tantalum phosphide (space group I4$_1$md, No. 109) was studied in HSE06 with spin–orbit coupling, where its undoped Seebeck coefficient (300 K) equals -1 μV/K, its undoped Seebeck coefficient (600 K) equals -11 μV/K and its undoped Seebeck coefficient (900 K) equals -19 μV/K.